DFT results

compound	symmetry	case	theory	remark	defect formation energy [eV]
ilmenite-type MgSnO3	R-3	neutral Mg-on-Sn antisite, 40-atom cell, from the pure elements	PET-OMat-S (machine-learned potential)	-	1.98
rutile IrO2	-	neutral Ir vacancy (VIr), Ir-rich case, periodic cell with 24 atoms	LDA	doubtful: it includes the strain energy of another functional's geometry	3.76
Zr2GeSiO8	No. 82	neutral O vacancy (VO) (next to 1 Ge), 24-atom supercell, elemental reference states	SevenNet-0 (machine-learned potential)	-	3.74
BN	-	neutral N vacancy in a sheet, under +1.6% of biaxial strain in its plane, 32-atom cell, N-rich	PBEsol	-	8.32
NaS	No. 157	neutral native Na interstitial (Na_i), S-rich case, periodic cell with 36 atoms	PBE	doubtful	1.78
InGaPSb	No. 25	neutral P on the Sb site (PSb), 32-atom supercell, elemental reference states	PET-OMat-S (machine-learned potential)	-	-0.40
Pt2CuAl6	No. 164	neutral native Cu interstitial (Cu_i), 36-atom supercell, elemental reference states	LAK	doubtful: it includes the strain energy of another functional's geometry	-0.34
GeSiCSn	No. 156	neutral Sn on the Ge site (SnGe), 36-atom supercell, elemental reference states	AM05	doubtful: it includes the strain energy of another functional's geometry	1.04
NaLiNb2O6	R3	neutral Li vacancy, 40-atom cell, from the pure elements	PET-OMat-S (machine-learned potential)	-	3.88
Hg6SSe2Te3	No. 156	neutral Hg on the Se site (HgSe) (site 2 of 2), 36-atom supercell, elemental reference states	MACE-MPA-0 (machine-learned potential)	-	1.35
MgSn2O4	No. 74	neutral Mg vacancy (VMg), 28-atom supercell, elemental reference states	r²SCAN	doubtful: it includes the strain energy of another functional's geometry	4.00
HfZrC2	R-3m	neutral Hf vacancy, 28-atom cell, from the pure elements	PBEsol	-	9.70
MoAl5	No. 182	neutral Al on the Mo site (AlMo), Mo-rich case, periodic cell with 48 atoms	r²SCAN	doubtful	3.06
Ta2AgCu3	P3m1	neutral Cu-on-Ag antisite, 24-atom cell, from the pure elements	MACE-MPA-0 (machine-learned potential)	-	-0.12
Zr3PtS4Te4	Pm	neutral Zr vacancy (site 2 of 3), 24-atom cell, from the pure elements	LDA	doubtful: it includes the strain energy of another functional's geometry	5.38
Li4Cl3Br	No. 12	neutral Li vacancy (VLi) (next to 1 Br and 5 Cl), +3% biaxial strain in the (001) plane (cubic {311}), 32-atom supercell, referenced to the pure elements	PBEsol+D3	-	4.61